At the HISS level, a Si vacancy near the interface of SiO2 on Si0.75Ge0.25(001) strained to Si (4.8 Å into the Si0.75Ge0.25 from interface 2, at a site bonded to 1 Ge + 3 Si, Fermi level at the VBM of Si0.75Ge0.25, against Si) (remark: one site in one model; a nearby site is lower; a lower state of another sort isn't counted; includes a wider rearrangement of the stack; not checked against measurements) shows a formation energy for a defect charge of -2 of 5.94 eV.
At the r2SCAN+rVV10 level, gadolinium-doped HfO₂ in the polar Pca2_1 phase, Gd on 6.25% of cation sites with compensating V_O on 1.56% of O sites ((001) film with ε_xx = ε_yy = +2% in the film plane, one quasirandom Hf₃₀Gd₂O₆₃ supercell, monodomain, index 1 for the long axis, index 3 for the polarization direction relative to fluorite) (remark: not checked against measurements) shows a C44 of 86 GPa, a C55 of 65 GPa and a C66 of 102 GPa.
According to LDA, AlN with 25% cation-site Lu doping in the layered-hexagonal (h-BN-type) phase, layers held planar (relaxed lattice parameters and positions (zero stress), one Al₃₆Lu₁₂N₄₈ SQS, no configurational averaging) (remark: not checked against measurements) has an energy difference from the wurtzite phase, E − E_wurtzite of 149.2 meV per formula unit.
At the rev-vdW-DF2 level, SiH₄* on Si-terminated tetragonal MoSi₂(112) with Mo* preadsorbed at 19.4 nm⁻² (slab area 1.24 × 10⁻¹⁴ cm² per cell) (remark: the surface itself rearranges; it may split as it lands) shows a total net Bader charge summed over the adsorbate atoms of -0.78 e, an adsorption-induced work function change of 0.36 eV and a highest harmonic wavenumber of the adsorbate of 2126 cm-1.